Computed values

When KNaLiVTe4 (I-4, no. 82) is calculated with HSE06 hybrid DFT, the computed smallest direct gap is 1.300 eV. When Ba2PSbO6 (Fm-3m, no. 225) is calculated with HSE06+BSE, the n at 589 nm including e–h interaction is 2.460. We ran PBEsol+U on ordered Hf0.5Zr0.5O2 (P21/m, no. 11) and found that its computed energy band gap is 4.49 eV. We ran RPA@r²SCAN on MgZrIrNi (F-43m, no. 216) and found that its enthalpy of formation is -0.56 eV atom⁻¹.